Crystal; Symmetry; Method; Threshold energy for strong absorption (10 per micrometer) [eV]; Reflectivity at 589 nm [%]; Refractive index at a wavelength of 589 nm; k at 589 nm; Refractive index at a wavelength of 193 nm; k at 193 nm
HfTiZr2S8; C2, monoclinic; TASK; 1.975; 30.37; 3.347; 0.575; 2.240; 1.660
CaH2; Fm-3m, cubic; r2SCAN; 3.881; 11.29; 2.012; 0.000; 1.686; 0.705
Mg3Cd2BeS3Te3; Cm, monoclinic; r2SCAN; 3.575; 19.34; 2.570; 0.019; 2.171; 1.970
Bi4SnSiO10; Cm; PBEsol; 3.193; 19.34; 2.570; 0.001; 2.510; 1.497
Cu2HfS3; P21/m, monoclinic; HSE06; 2.664; 27.81; 3.219; 0.194; 2.047; 1.315
KAsF4; C2; B1WC; 6.434; 3.964; 1.497; 0.000; 1.873; 0.143
AlInB8P6Sb4; Pm, monoclinic; r2SCAN+rVV10; 2.735; 32.18; 3.618; 0.107; 1.785; 2.976
Cu2ZnGa2S5; Cm, monoclinic; rSCAN; 2.611; 24.21; 2.907; 0.281; 2.666; 1.758